{"formula": "L12 Pt3Cd", "xc": "DFT-PBEsol", "remark": "doubtful", "mean Fermi velocity [10⁵ m/s]": 4.021}